Calculated properties

amorphous InGaZnO4, O atom (neighbours Ga at 1.93 Å (which has 4 O), Zn at 2.01 Å (5 O), Zn at 2.06 Å (4 O), In at 2.23 Å (6 O); 3.59 Å from the defect) at an O vacancy (charge +2; the missing O was bonded to 1 In and 3 Zn; nearest metals Zn at 2.0 Å, In at 2.2 Å, Zn at 2.4 Å, Zn at 2.7 Å and Zn at 3.3 Å); r²SCAN (remark: not checked against measurements; a learned potential made the glass; includes a lasting rearrangement of the glass; without the cell's charged background, about 0.2 eV higher per unit of positive charge; with the core hole its sign may differ); initial-state O 1s binding-energy shift (relative to its element's mean in the defect-free film): 0.54 eV; initial-state O 1s binding-energy shift (relative to the same atom without the defect): 0.51 eV
(101)-oriented α-cristobalite SiO2 with surface Si–H species at an areal density of 4.9 nm⁻², reaction Si-H* + Ru(tmm)(CO)3 → Si-Ru(CO)3(tmm·H)* (Ru(tmm)(CO)3 = tricarbonyl(trimethylenemethane)ruthenium), 1.63 nm² surface unit cell; optB88-vdW//r2SCAN+rVV10 (remark: not checked against measurements); reaction energy (from the separated reactants to the adsorbed products): -0.52 eV